First-principles data

- Mg3Ni2In2(0001) surface (#166), d_slab = 13.9 Å: BEEF-vdW D(E) averaged from about 0.2 eV below to about 0.2 eV above E_F 0.407 states/eV per atom
- VCu2 (I4/mmm), (100) surface, 8.8 Å film: r2SCAN+D3(BJ)-ATM D(E) averaged from about 0.2 eV below to about 0.2 eV above E_F 0.679 states/eV per atom, near-E_F spin polarization 0.46 %, max. atomic spin moment m_s 2.416 Bohr magnetons
- HfTiTa2Ge2(100) surface (#107), d_slab = 5.7 Å: r²SCAN D(E) averaged from about 0.2 eV below to about 0.2 eV above E_F 1.115 states/eV per atom
- TiPd, (100)-cut slab, about 11 Å thick, with gold in place of the outermost palladium: HSE D(E) averaged from about 0.2 eV below to about 0.2 eV above E_F 0.887 states/eV per atom
- Sc2Co2Zn (Immm), (100) surface, 7.9 Å film: rev-vdW-DF2 D(E) averaged from about 0.2 eV below to about 0.2 eV above E_F 0.825 states/eV per atom
- Hf2Nb2CN3 (P2/m), (110) surface, 13.3 Å film: r²SCAN D(E) averaged from about 0.2 eV below to about 0.2 eV above E_F 0.350 states/eV per atom
- NiCu3(100) surface (#139), d_slab = 8.9 Å: r²SCAN D(E) averaged from about 0.2 eV below to about 0.2 eV above E_F 0.455 states/eV per atom
- Pd2AsTe (#187): r²SCAN D(E) averaged from about 0.2 eV below to about 0.2 eV above E_F 0.523 states/eV per atom
- V4Rh4Co(001) surface (#139), d_slab = 7.3 Å: HISS D(E) averaged from about 0.2 eV below to about 0.2 eV above E_F 0.668 states/eV per atom
- Sn2HgS3(100) surface (#139), d_slab = 5.9 Å: r2SCAN+SOC D(E) averaged from about 0.2 eV below to about 0.2 eV above E_F 0.356 states/eV per atom
- Rh2Ni3 (R-3m), (10-11) surface, 4.5 Å film: HSE D(E) averaged from about 0.2 eV below to about 0.2 eV above E_F 0.432 states/eV per atom, near-E_F spin polarization -49.57 %, max. atomic spin moment m_s 1.252 Bohr magnetons
- MgRh3In2(10-10) surface (#164), d_slab = 7.7 Å: HISS D(E) averaged from about 0.2 eV below to about 0.2 eV above E_F 0.248 states/eV per atom
- Y4CN(110) surface (#74), d_slab = 5.0 Å: LDA D(E) averaged from about 0.2 eV below to about 0.2 eV above E_F 0.859 states/eV per atom
- Pt2In3, (0001)-cut slab, about 11 Å thick, with tin in place of the outermost indium: GGA-PBEsol D(E) averaged from about 0.2 eV below to about 0.2 eV above E_F 0.503 states/eV per atom
- CaMg5Ga2(100) surface (#71), d_slab = 10.1 Å: r²SCAN (remark: doubtful) D(E) averaged from about 0.2 eV below to about 0.2 eV above E_F 0.379 states/eV per atom
- Y2ScGe2 (P4/mbm), (100) surface, 10.9 Å film: HSE D(E) averaged from about 0.2 eV below to about 0.2 eV above E_F 0.615 states/eV per atom